Simulation summary

Sr3LaCo2O8 [Cm] was studied in r²SCAN+U, where its hole effective mass along the c axis equals 0.27 mₑ and its b-axis hole effective mass equals 0.35 mₑ.